First-principles data

orthorhombic magnesium cadmium sulfide Mg2CdS3 in #43 by r2SCAN => static dielectric constant ε_0 7.1
SrLaMgRuO6 in P21 by r2SCAN, with HSE06's ε∞ => static dielectric constant ε_0 20.6
SbO(AsO4) in P212121 by HSE06 => static dielectric constant ε_0 7.1
brownmillerite-type Sr2In2O5 by r2SCAN => static dielectric constant ε_0 12.9
cubic KY3F10 by r2SCAN0 => static dielectric constant ε_0 9.0
trigonal LuYO2(O2) in #156 by HSE06 => static dielectric constant ε_0 10.7
beta-lithium sulphate by HSE06 => static dielectric constant ε_0 4.5
monoclinic Sr2CdO2Cl2 in #12 by HSEsol => static dielectric constant ε_0 12.6
BaCaF4 in Cmc21 by r2SCAN+rVV10 => static dielectric constant ε_0 9.1
monoclinic Li4Ni3Sn3Sb2O16 in #8 by r2SCAN+U, with HSE06's ε∞ => static dielectric constant ε_0 9.8
monoclinic lead orthovanadate in #5 by HSE06 => static dielectric constant ε_0 29.1; vs measured: Pb3V2O8 (P21/c): static permittivity 30 (ceramic, 298 K, approximate value)
monoclinic zinc aluminum telluride Zn3Al2Te6 in #5 by HSEsol => static dielectric constant ε_0 9.8
monoclinic lutetium tungsten oxide LuWO4 in #13 by r2SCAN+U+rVV10, with HSE06's ε∞ => static dielectric constant ε_0 17.3
monoclinic scandium vanadium oxide ScV2O6 in #8 by r2SCAN+U, with HSE06's ε∞ => static dielectric constant ε_0 77.7
Y4O4S3 in Cm by HSE06 => static dielectric constant ε_0 19.1
CaAs2O6 in P-31m by PBE0 => static dielectric constant ε_0 9.4
Ti2V2O7 in P-1 by r2SCAN, with HSE06's ε∞ => static dielectric constant ε_0 28.5
Sr2Zr7O16 in R-3 by HSE06 => static dielectric constant ε_0 19.7
rhombohedral strontium nickel oxide SrNi4O8 in #166 by r2SCAN+U, with HSE06's ε∞ => static dielectric constant ε_0 10.0
orthorhombic Ba2H2O in #72 by HSEsol => static dielectric constant ε_0 9.0
rhombohedral scandium aluminum oxide Sc3Al5O12 in #148 by r2SCAN => static dielectric constant ε_0 14.1
tetragonal magnesium mercury selenide Mg3Hg2Se5 in #119 by r2SCAN => static dielectric constant ε_0 11.8
monoclinic Li2FeScSi4O12 in #5 by r2SCAN+U, with HSE06's ε∞ => static dielectric constant ε_0 8.8
orthorhombic samarium orthoaluminate in #62 by PBE0 => static dielectric constant ε_0 18.6; vs measured: static permittivity 19
cubic magnesium molybdenum oxide MgMo2O4 in #227 by r2SCAN+U+rVV10, with HSE06's ε∞ => static dielectric constant ε_0 9.3
monoclinic CaLaMgTaO6 in #7 by r2SCANh => static dielectric constant ε_0 23.2
CaC2-type barium peroxide by r2SCAN0 => static dielectric constant ε_0 12.8; vs measured: static permittivity 10.7 (C11, at 2 MHz)
pyrochlore yttrium dititanate by HSE06 => static dielectric constant ε_0 128.8
monoclinic Mg2Si2As3P in #5 by r2SCANh => static dielectric constant ε_0 10.2
monoclinic CaLaFeSnO6 in #7 by r2SCAN+U, with HSE06's ε∞ => static dielectric constant ε_0 22.9
orthorhombic aluminum arsenite in #62 by PBE0 => static dielectric constant ε_0 20.9
orthorhombic indium(II) iodide in #52 by HSEsol => static dielectric constant ε_0 13.7